DFT results

Crystal; Symmetry; Theory; Magnetization M [μ_B/atom]
Ca4Fe5VO14; Pma2; r2SCAN; 0.00
monoclinic Hf3TiN5; C2/m, monoclinic; r2SCAN; 0.00